First-principles data

Crystal  Functional  Remark  Decadic logarithm of the forward rate coefficient in s⁻¹ at 200 °C  Decadic logarithm of the forward rate coefficient in s⁻¹ at 300 °C  Decadic logarithm of the forward rate coefficient in s⁻¹ at 400 °C  lg(k_rev/s⁻¹) at 300 °C, site-normalised, unit coverages
elementary step cyclo[C(C(CH)(CH₃))CCHC(CH₃)(O)CHCH]* -> cyclo[C(C(C)(CH₃))CCHC(CH₃)(O)CHCH]* + H* on the Ru(101̄1) surface  harmonic transition-state theory on r²SCAN+rVV10//rev-vdW-DF2  the same calculation in rev-vdW-DF2 missed its lab check on barriers  8.3  9.2  9.8  5.6